Calculated properties

formula & case & method & remark & result \\
\hline
clean NiAl(110) & surface Ni atom (bonded to 6 Al and 4 Ni, and to Ta of the adsorbate; 0.1 Å below the adsorbate-free surface's top heavy atom) beside intact adsorbed TaCl5, coverage 1.08 per nm² & PBEsol ΔSCF on r2SCAN+rVV10 geometries & its lab check passed, but had no case like this & nickel 2p3/2 electron binding energy below the Fermi level after calibration against a single experimental peak 853.33 eV; Ni 2p3/2 binding energy shift relative to the substrate peak 0.46 eV \\
bare Pnma-NiSi(010) (shortest cell edge along b) & surface Ni atom (bonded to 4 Si, and to Al of the adsorbate; 0.1 Å below the adsorbate-free surface's top heavy atom) beside reacted AlMe2(OiPr) (split into C4H10AlO (on Ni and Si) and CH3 (on Si)), coverage 0.44 per nm² & r2SCAN ΔSCF on r2SCAN+rVV10 geometries & its lab check passed, but had no case like this; the thin slab distorts; the surface is metastable, as it has a lower form; its calibration, in a metal, may not carry over; other products may be lower & nickel 2p3/2 electron binding energy below the Fermi level after calibration against a single experimental peak 853.27 eV \\